Simulation summary

* Σ83 (119)[1-10] symmetric tilt grain boundary in diamond-cubic Si: DFT-r2SCAN (remark: not checked against measurements) work of cleaving the perfect crystal on the boundary's planes 3.95 J/m²
* Sigma 3 (11-1)/(-1-15)[1-10] asymmetrical tilt GB in ZrN with the NaCl structure: DFT-r2SCAN (remark: not checked against measurements) work of cleaving the perfect crystal on the boundary's planes 4.86 J/m²
* BCC Ta asymmetric tilt GB (Σ3, GB planes (552)/(112), tilt axis [1-10]): DFT-r2SCAN (remark: not checked against measurements) work of cleaving the perfect crystal on the boundary's planes 5.73 J/m²
* (31-44) twin in hexagonal close-packed hafnium: DFT-r2SCAN (remark: not checked against measurements) work of cleaving the perfect crystal on the boundary's planes 4.16 J/m²
* Σ51 (551)[1-10] symmetric tilt grain boundary in rock-salt HfN: DFT-r2SCAN (remark: not checked against measurements) work of cleaving the perfect crystal on the boundary's planes 5.19 J/m²
* Σ9 [1-10] (771)/(-5-57) ATGB in fcc Au: DFT-r2SCAN (remark: not checked against measurements) work of cleaving the perfect crystal on the boundary's planes 1.98 J/m²
* Σ37 (43-70)[0001] symmetric tilt grain boundary in hcp Ru: DFT-r2SCAN (remark: not checked against measurements) work of cleaving the perfect crystal on the boundary's planes 7.00 J/m²
* β-Sn symmetric tilt GB (rotation axis [010], GB plane (102)): DFT-r2SCAN (remark: not checked against measurements) work of cleaving the perfect crystal on the boundary's planes 0.90 J/m²